Task: estimate the r2SCAN on HSE06 geometries result for Ge on Ga's site next to Li on Ga's site in wurtzite GaN (space group P63mc) (charge +1, spin 1, about C1 symmetry, nucleus: Ga with 4 N at 1.92 to 1.96 Å, 1.94 Å from the atom with the most spin).
Answer: quadrupole coupling eQVzz/h of ⁶⁹Ga -12.7 MHz and net spin on the atom (in its Voronoi cell) -0.006 electrons

Q: What does r2SCAN meta-GGA give for a substitutional Si impurity at the Al site paired with a substitutional C impurity at the Al site in alpha-Al₂O₃ (space group R-3c, #167) (charge -1, C1 symmetry, atom: the defect's Si, with 3 O and 1 C as neighbours)?
A: The on-site force constant (stiffest axis, with all other atoms held) is 58.3 eV/Å², the on-site force constant (middle axis, with all other atoms held) is 52.6 eV/Å² and the on-site force constant (softest axis, with all other atoms held) is 33.2 eV/Å².